Within ωB97X-D3(BJ), gaseous CF3SH⁺ (doublet, cation of: trifluoromethanethiol) is found to have an internuclear distance of the C–F bond of 1.300 Å, a carbon–sulfur distance of 1.931 Å and a sulfur–hydrogen distance of 1.357 Å.
gaseous (COF)2 (name: oxalyl fluoride) was studied in ωB97X-D3(BJ), where its internuclear distance of the C–F bond equals 1.327 Å, its internuclear distance of the C–O bond equals 1.176 Å and its d(C–C) equals 1.539 Å.
Within ωB97X-D3(BJ), gaseous 1,2,4,5-C6H2F4 (name: 1,2,4,5-tetrafluorobenzene) is found to have an internuclear distance of the C–F bond of 1.338 Å, a length of the C-C bond of 1.383 Å and an internuclear distance of the C–H bond of 1.083 Å.
gaseous CH2=CF⁻ (singlet, anion of: 1-fluorovinyl radical) was studied in ωB97X-D3(BJ), where its internuclear distance of the C–F bond equals 1.453 Å, its d(C–C) equals 1.349 Å, its shortest C–H bond length equals 1.088 Å and its longest C–H bond length equals 1.096 Å.
gaseous C6H5F (name: fluorobenzene) was studied in ωB97X-D3(BJ), where its internuclear distance of the C–F bond equals 1.349 Å, its shortest C–C bond length equals 1.383 Å, its d_max(C–C bond) equals 1.389 Å and its internuclear distance of the C–H bond equals 1.083 Å.
Within ωB97X-D3(BJ), gaseous c-C4F8O (name: octafluorotetrahydrofuran) is found to have an internuclear distance of the C–F bond of 1.342 Å, an internuclear distance of the C–O bond of 1.390 Å, a shortest C–C bond length of 1.548 Å and a d_max(C–C bond) of 1.559 Å.
Within ωB97X-D3(BJ), gaseous CHF2CN⁺ (doublet, cation of: difluoroacetonitrile) is found to have an internuclear distance of the C–F bond of 1.294 Å, an internuclear distance of the C–H bond of 1.208 Å, a d(C–C) of 1.451 Å and an internuclear distance of the C–N bond of 1.183 Å.
gaseous C2F5Cl⁺ (doublet, cation of: chloropentafluoroethane) was studied in ωB97X-D3(BJ), where its internuclear distance of the C–F bond equals 1.279 Å, its d(C–C) equals 2.121 Å and its internuclear distance of the C–Cl bond equals 1.667 Å.